| Crystal | Symmetry | Method | Real part of the refractive index for E ∥ c at 589 nm | Index of refraction along b at a wavelength of 589 nm | Index of refraction for 589 nm light polarized perpendicular to the bc-plane |
|---|---|---|---|---|---|
| monoclinic NaFe(AsO4)F | #15 | r2SCAN+U shifted to the HSE06 gap | 1.76 | 1.85 | 1.85 |